Calculated properties

In2CS (space group P3m1, trigonal), neutral In-site vacancy (4-fold site), supercell size: 36 atoms | DFT-PBEsol | largest shift of a host atom: 0.400 Å
Si8CGe7 (space group P1, triclinic), neutral Si-site vacancy (site 4 of 4), supercell size: 32 atoms | DFT (r2SCAN) | largest shift of a host atom: 0.492 Å
In2S3 (space group R-3c), neutral Cu interstitial, 30-atom cell | DFT-PBEsol | largest shift of a host atom: 0.292 Å
Pb3ZrTi2O9 (space group P4mm, tetragonal), neutral Ti-site vacancy (site 2 of 2), supercell size: 30 atoms | DFT-PBE | largest shift of a host atom: 0.944 Å
wurtzite AlN, neutral native Al interstitial, -1.5% biaxial strain in the (0001) plane, 36-atom supercell | DFT-PBE (remark: doubtful: the result may have an error that comes from the set-up or the analysis) | largest shift of a host atom: 1.837 Å
IrNiCuAl3 (space group P4mm, tetragonal), neutral O interstitial, supercell size: 24 atoms | DFT-PBE | largest shift of a host atom: 0.509 Å
CsRbFCl (space group P4mm), neutral F vacancy, 32-atom cell | DFT-PBE | largest shift of a host atom: 1.172 Å
GeSe2 (space group P-3m1), neutral O interstitial, 27-atom cell | rev-vdW-DF2 | largest shift of a host atom: 0.585 Å